Computed values

With optB88-vdW//rev-vdW-DF2, we obtain for cyclo[C(CHC)CCCHCH] adsorbed on Ru(0001) (remark: the same calculation in rev-vdW-DF2 missed its lab check) a formation energy with CH4(g) and H2(g) as reference states of 7.65 eV.
Calculations on Mo(110) with adsorbed AlH2(N(CH3)3) with optB88-vdW//rev-vdW-DF2 (remark: the same calculation in rev-vdW-DF2 missed its lab check; some starts fell apart, so it may be short-lived) yield an energy of formation from Al(s), CH4(g), NH3(g) and H2(g) of -0.47 eV.
Calculations on chlorine substituting for oxygen in amorphous InGaZnO4 generated with a cooling rate of 3 K/ps (site bonds in the undoped host: Ga–O 1.87 Å, Zn–O 2.06 Å, In–O 2.12 Å, EF = E_VBM + Eg, atomic references ½Cl2 and ½O2) with DD-PBE0 (remark: a learned potential made the glass; not checked against measurements; one site in one model) yield a formation energy in charge state +1 of 1.43 eV and a formation energy in charge state -1 of 2.16 eV.
Calculations on CCHCHCCHCHCH2CO on the (211) surface of rhodium with r²SCAN+rVV10//rev-vdW-DF2 (remark: the same calculation in rev-vdW-DF2 missed its lab check; the slab's lower magnetic state isn't used) yield a formation energy relative to CH4(g), H2O(g) and H2(g) of 7.84 eV.